Calculated properties

Cs$_{2}$Li$_{2}$CdCl$_{6}$ (C2/m, No. 12) was studied in r2SCAN+rVV10 shifted to the HSE06 gap, where its direct absorption onset at α = 1 μm⁻¹ equals 5.68 eV, its calculated E$_{onset}$ − E$_{g}$ equals 0.42 eV, its direct absorption onset at α = 10 μm⁻¹ equals 6.35 eV, its coefficient of direct absorption for 589 nm light equals 0.00 per μm and its ideal solar cell efficiency for a 0.5 μm thick absorber with direct absorption only equals 0.0 %. LiMnCrF6 (P-31c) was studied in r2SCAN+U, where its saturation magnetisation μ_0M_s equals 0.90 T. When LiMnCrF6 (phase not stated) is measured, the saturation moment per atom is 0.456 μB (4.2 K). Within r2SCAN meta-GGA, AlTi$_{3}$S$_{6}$ (P$\bar{1}$, No. 2) is found to have an avg. Bader vol. (Al) of 4.6 Å^3, an avg. Bader vol. (Ti) of 9.4 Å^3 and an avg. Bader vol. (S) of 24.4 Å^3. Within r2SCAN+U, γ-Na2UF6 is found to have a bulk/shear modulus ratio of 2.09, a longitudinal wave speed c$_{L}$ of 3.99 km s⁻¹, a v$_{t}$ of 2.16 km s⁻¹, an average elastic wave velocity v$_{m}$ of 2.41 km s⁻¹, a Debye temperature T$_{D}$ of 298 K and a minimum lattice contribution to the thermal conductivity of 0.80 W m⁻¹ K⁻¹.